Calculated properties

1. HfSi6 (Immm): r2SCAN meta-GGA net magnetic moment 0.00 μB per atom
2. Cd2SeI2 (I-4m2): r2SCAN+D4 volume 36.4 Å³ per atom
3. FeCoAl2 (P2/m), j: 0.9, double counting: fixed, bands: pbesol, kelvin: 600: PBEsol+DMFT at 600 K with J = 0.9 eV and a fixed double counting, paramagnetic paramagnet's gap by DMFT 0.0 eV, mass enhancement by DMFT 2.15, electronic heat capacity coefficient γ by DMFT, per formula unit 19.2 mJ/(mol K²), paramagnet's largest lasting local moment along one axis by DMFT 0.90 μB, largest instantaneous local moment along one axis by DMFT 1.88 μB
4. ZrSnSiO6 (Cm): r2SCAN+rVV10 calculated least direct gap 2.72 eV
5. Li4Mn(O2)3 (R3c): PBE0 net magnetic moment 0.00 μB per atom
6. CaZrO2 (P63/mmc): r2SCAN meta-GGA calculated band gap 0.98 eV
7. Ag2Cu2O2(SeO3) (P-1): r2SCAN+rVV10 density 6.34 g/cm³, energy above competing phases 55 meV/atom, cohesive energy 3.78 eV/atom
8. ZrRu2O5 (Cmcm): r2SCAN meta-GGA (remark: the magnetic order is undecided) net magnetic moment 0.00 μB per atom
9. InTaN (I4/mmm): r2SCAN meta-GGA calculated least direct gap 0.70 eV
10. Mn4IrPt2Ga (I-4m2): r2SCAN meta-GGA volume 14.4 Å³ per atom
11. Ca3MnGe4As2 (P-3m1): r2SCAN meta-GGA calculated band gap 0.00 eV
12. Sr4HfZrO8 (Cmmm): r2SCAN meta-GGA density 5.78 g/cm³, energy above competing phases 29 meV/atom, cohesive energy 6.41 eV/atom